clean Pd(111), surface Pd atom (bonded to 9 Pd, and to C of the adsorbate; 0.2 Å above the adsorbate-free surface's top heavy atom; one of 2 alike) beside reacted InMe3 (split into CH3In (on Pd) and 2 × CH3 (on Pd)), 0.95 nm⁻² coverage
functional: RPBE ΔSCF on r²SCAN+rVV10 geometries
remark: its lab check passed, but had no case like this; other products may be lower
binding energy of the Pd 3d5/2 photoemission line (zero at the Fermi level, calibrated using one measured line): 335.79 eV
Pd 3d5/2 binding energy shift relative to the substrate peak: 0.71 eV